DFT results

Ti5C4O (R-3m), (0001) surface, ending in half a plane of O over Ti by r²SCAN → outward relaxation of surface O atoms relative to the slab center -0.28 angstrom
sodium platinum carbide (Na2PtC2) (P-3m1), (10-10) face, Na termination above PtC2 by r²SCAN → outward relaxation of surface Na atoms relative to the slab center -0.21 angstrom
Sc2Mo3Ge4 (Pnma), (001) surface, ending in half a plane of Mo over 2 Ge, Ge, Mo2Ge, 2 Sc, 2 Sc, Mo2Ge, Ge, 2 Ge, 2 Mo and 2 Ge by r²SCAN → outward relaxation of surface Mo atoms relative to the slab center -0.39 angstrom
Ba3Ga10GeO20 (C2/m), (100) surface, ending in 2 O over Ba by r²SCAN → outward relaxation of surface O atoms relative to the slab center -0.43 angstrom
barium lanthanum silver selenide (BaLaAgSe3) (Cmcm), (130) face, Ag termination above BaSe by r2SCAN+rVV10 → outward relaxation of surface Ag atoms relative to the slab center -0.39 angstrom
TaW (P4/nmm), (110) surface, ending in TaW over TaW by r²SCAN → outward relaxation of surface Ta atoms relative to the slab center -0.01 angstrom, outward relaxation of surface W atoms relative to the slab center -0.09 angstrom
shandite (Pb2Ni3S2), (10-11) face, half a layer of NiPb termination above S by r²SCAN → outward relaxation of surface Ni atoms relative to the slab center -0.64 angstrom, outward relaxation of surface Pb atoms relative to the slab center -0.28 angstrom
wurtzite-derived Zn2PN3(100) slab, Zn termination above N by r²SCAN → outward relaxation of surface Zn atoms relative to the slab center -0.22 angstrom
YAlSi2 (P-3m1), (10-11) surface, ending in Si over Al by r²SCAN → outward relaxation of surface Si atoms relative to the slab center -0.19 angstrom
sodium strontium osmium oxide (NaSr2OsO6) (P2_1/c), (10-1) face, O termination above O and O by r²SCAN → outward relaxation of surface O atoms relative to the slab center -0.14 angstrom
rubidium chlorochromate(100) slab (P2_1/c), O termination above Rb by r²SCAN → outward relaxation of surface O atoms relative to the slab center 0.04 angstrom
β-AuSe (C2/m), (100) surface, ending in Se over 2 Au by r2SCAN+rVV10 → outward relaxation of surface Se atoms relative to the slab center 0.05 angstrom
Ni2MnGa intermetallic (I4/mmm), (101) face, half a layer of Mn termination above Ni by r²SCAN → outward relaxation of surface Mn atoms relative to the slab center -0.08 angstrom
Sc2Sr3O5Te(102) slab (P4/mmm), half a layer of Sr termination above O by r²SCAN → outward relaxation of surface Sr atoms relative to the slab center -0.64 angstrom
La2Si3O9(0001) slab (P6_3/m), La termination above 3 O by r²SCAN → outward relaxation of surface La atoms relative to the slab center -0.46 angstrom
nickel oxide (Ni3O4) (Cmmm), (201) face, O termination above Ni3O2 by r2SCAN+U → outward relaxation of surface O atoms relative to the slab center 0.02 angstrom